DFT results

[r2SCAN+rVV10//rev-vdW-DF2] reaction AlH3(N(CH3)3)* → AlH2(N(CH3)3)* + H* on Mo(110) precovered with 2.9 (CH3)3CN per nm², A = 1.75 nm² (remark: the same calculation in rev-vdW-DF2 missed its lab check on clean surfaces' barriers; the clean surface's cell may differ in width): transition-state energy relative to that on the clean surface, both referenced to the gas phase = 1.00 eV
[r2SCAN+rVV10//rev-vdW-DF2] reaction Al(CH3)3* → Al(CH3)2* + CH3* on Al/Sc-terminated Al3Sc(111) precovered with 2.5 (MeCp) per nm², A = 2.03 nm² (remark: the same calculation in rev-vdW-DF2 missed its lab check on clean surfaces' barriers; the surface itself rearranges; the layer rearranges into a higher form than its reference, and a lower one may exist; may include a further rebuilding of the surface; it binds differently on the clean surface; the clean surface's cell may differ in width): transition-state energy relative to that on the clean surface, both referenced to the gas phase = 0.69 eV